Calculated properties

| crystal | symmetry | system | method | computed band gap [eV] | expt. |
|---|---|---|---|---|---|
| MoWN2 | P63/mmc, #194 | +1.5% uniaxial deformation along [0001], cell otherwise fixed | WC | 0.00 | - |
| WNbSe3Te | P3m1, #156 | (0001) in-plane biaxial strain of +1% | rev-vdW-DF2 | 0.00 | - |
| ZnNaAs | P4/nmm, #129 | +2.25% biaxial strain parallel to (001), zero out-of-plane strain | HSE06@PBE | 1.12 | - |
| AlIn2P2As | P3m1, #156 | - | DFT-r2SCAN | 1.45 | - |
| Zn4SeS3 | P-43m, #215 | - | DFT-r2SCAN | 2.40 | - |
| Cu3Ni | Cmme, #67 | - | DFT-PBEsol | 0.00 | Cu0.75Ni0.25 (alloy, Fm-3m): band gap 0 eV (metallic, no gap) |
| Na2CoSnO4 | C2/m | +2% biaxial strain in the (001) plane, other dimensions held | DFT-PBE | 0.29 | - |
| FeNi | I41/amd, #141 | - | DFT-PBE | 0.00 | - |